Q: What does r2SCAN + SOC give for C$_{18}$H$_{15}$Br$_2$NO$_2$ [Pc]?
A: The valence-band spin splitting Δ$_v$ is 1 meV and the CB spin splitting is 0.00 meV.

Task: estimate the r2SCAN+rVV10 result for RbLiSnO2 [C2/m].
Answer: modulus of the lithium nuclear quadrupole coupling e²Qq/h 0.150 MHz, highest Li NQR frequency 0.076 MHz, main component V$_{zz}$ of the EFG tensor at Sn -29.5 ×10²¹ V/m² and Sn-site field-gradient asymmetry parameter 0.12

Q: What does r2SCAN give for CsTl2AsO4 [Imm2]?
A: The mean net atomic charge of Cs from Bader analysis is 0.86 e, the mean net atomic charge of Tl from Bader analysis is 0.73 e, the mean net atomic charge of As from Bader analysis is 2.76 e and the mean net atomic charge of O from Bader analysis is -1.27 e.

Task: estimate the r2SCAN result for MoTiZn$_6$ [P4/mmm].
Answer: R at λ = 450 nm 45 %, R at λ = 550 nm 44 %, R at λ = 633 nm 42 % and R at λ = 650 nm 43 %

Q: What does r2SCAN give for HfTi2Ga [Cmcm, no. 63]?
A: The C$_{11}$ is 156 GPa, the C$_{12}$ is 66.0 GPa, the C$_{13}$ is 126 GPa, the C$_{22}$ is 238 GPa, the C$_{23}$ is 76.2 GPa and the C$_{33}$ is 146 GPa.

Q: What does r2SCAN+rVV10 give for Br$_2$Cu$_3$O$_6$Se$_2$ [C2/m]?
A: The electron effective mass along b is 0.66 m₀, the m$_e$* at 15° from the (100) plane normal is 5.0 m₀ and the m$_e$* at 15° from c is 7.0 m₀.

Q: What does r2SCAN give for CaPtSrZn [Amm2]?
A: The modulus of the calcium nuclear quadrupole coupling e²Qq/h is 1.90 MHz, the highest Ca NQR frequency is 0.378 MHz, the main component V$_{zz}$ of the EFG tensor at Zn is 6.75 ×10²¹ V/m², the Zn-site field-gradient asymmetry parameter is 0.49, the modulus of the zinc nuclear quadrupole coupling e²Qq/h is 19.9 MHz and the highest Zn NQR frequency is 5.72 MHz.

Q: What does r2SCAN+rVV10 give for BaFSb [P2$_1$/m]?
A: The mean Bader atomic volume of barium is 27.3 Å³, the mean Bader atomic volume of antimony is 40.7 Å³ and the mean Bader atomic volume of fluorine is 17.4 Å³.

Q: What does r2SCAN give for K4PbF6 [R-3c]?
A: The F 2p electron count per atom (filled states) is 5.8 and the occupied F 2p band center relative to the valence band maximum is -2.51 eV.

Task: estimate the r2SCAN result for Au$_6$Hf$_2$In [C2/m].
Answer: Hf 5d electron count per atom (filled states) 3.1, normalized first moment of the occupied Hf 5d projected density of states about E$_F$ -3.31 eV, Au 5d electron count per atom (filled states) 9.6, normalized first moment of the occupied Au 5d projected density of states about E$_F$ -5.35 eV, In 5s electron count per atom (filled states) 1.3 and normalized first moment of the occupied In 5s projected density of states about E$_F$ -6.71 eV

Task: estimate the r2SCAN result for Al$_2$GaLaPt [I4mm].
Answer: width of the hyperbolic region 0.00 eV and average imaginary part of the interband relative permittivity (800–2500 nm) 37

Task: estimate the r2SCAN result for InIrY$_4$ [F$\bar{4}$3m].
Answer: total magnetic moment per atom 0.0 μB/atom

Q: What does r2SCAN+rVV10 give for Bi$_2$F$_7$O$_2$ [C2/m]?
A: The F 2p electron count per atom (filled states) is 5.6 and the normalized first moment of the occupied F 2p projected density of states about E$_F$ is -3.07 eV.

Task: estimate the r2SCAN result for AgAu$_2$Ca$_4$Pd [R$\bar{3}$m].
Answer: interband part of Im ε(ω) at a photon energy of 0.5 eV 18, interband part of Im ε(ω) at a photon energy of 0.75 eV 5.5, interband part of Im ε(ω) at a photon energy of 1 eV 4.8, interband part of Im ε(ω) at a photon energy of 1.25 eV 7.2, interband part of Im ε(ω) at a photon energy of 1.5 eV 12 and interband part of Im ε(ω) at a photon energy of 2 eV 10

Task: estimate the r2SCAN result for FeGa$_2$La [Cmmm].
Answer: plasma frequency ω$_p$ 1.20 eV, root-mean-square Fermi velocity 1.91 ×10⁵ m/s, ρ$_{0λ}$ product 74.1 ×10⁻¹⁶ Ω m², smallest principal plasma frequency 0.91 eV, largest principal plasma frequency 1.47 eV and product of resistivity and electron mean free path along the most favourable axis 56.6 ×10⁻¹⁶ Ω m²

Task: estimate the r2SCAN result for K$_2$O$_6$Pu$_3$ [C2/m].
Answer: nearest-neighbour Pu–O distance 2.27 Å and nearest-neighbour K–O distance 2.85 Å